wolframite-type InTaO₄ by PBE -> mass density 7.98 g/cc, signed distance to the hull of all other phases (positive above) -34 meV/atom, E_coh 6.16 eV per atom